First-principles data

With r2SCAN+D3(BJ), we obtain for In2Si4O11 (space group P-1) a formation energy of -2.51 eV/atom.
Calculations on magnesium scandium platinum germanide (MgScPt4Ge2) (space group Amm2) with DFT (PBEsol) yield a formation energy of -0.81 eV/atom.
With hybrid DFT (HSE06), we obtain for LaAuTe2 (space group Pnnm) a formation energy of -1.16 eV/atom.
With DFT (r2SCAN), we obtain for zirconium hafnium gallium carbide (ZrHfGaC) (space group P3m1) a formation energy of -0.87 eV/atom.
Calculations on intermetallic IrCu5 (space group R32) with PET-OMat-S (machine-learned potential) yield a formation energy of 0.07 eV/atom.
With rev-vdW-DF2, we obtain for cadmium selenide (CdSe) (space group P63/mmc) (initial structure: C2/m) a formation energy of -0.46 eV/atom. Experiment gives CdSe (P63mc) a formation enthalpy of -136.1 kJ/mol, or -0.7053 eV/atom (298 K).
With revTPSS, we obtain for In4Al2N3Sb3 (space group P3m1) (remark: doubtful: it includes the strain energy of another functional's geometry) a formation energy of 0.02 eV/atom.
With hybrid DFT (HSE06), we obtain for ZrTa3C3Si (space group R3m) (remark: doubtful: it includes the strain energy of another functional's geometry) a formation energy of -0.68 eV/atom.
With PET-MAD-S 1.6+D3(BJ) (machine-learned potential), we obtain for In3Ga3Se4Te2 (space group Cm) a formation energy of -0.59 eV/atom.
Calculations on tantalum tungsten nitride (TaWN2) (space group P-3m1) with DFT (PBEsol) yield a formation energy of -0.77 eV/atom.
With DFT (r2SCAN), we obtain for strontium ruthenium oxide (Sr3RuO6) (space group C2/m) a formation energy of -2.36 eV/atom.
Calculations on Mg2PbSe2Te (space group Cmc21) with LAK (remark: doubtful: it includes the strain energy of another functional's geometry) yield a formation energy of -1.02 eV/atom.